Simulation summary

[HSE06-D3(BJ)//r²SCAN+rVV10] H-terminated Si(100)-(2×1), one H per surface dimer atom, reaction HfI4 → HfI3* + I* (opening one of the surface's Si-Si bonds), lateral cell area: 1.18 nm² (remark: not checked against measurements): energy of the adsorbed products relative to the separated reactants = 1.13 eV